Simulation summary

Q: What does PBE+U give for Ag2VCrO4 in No. 13?
A: The magnetic moment is 0.00 μB/atom.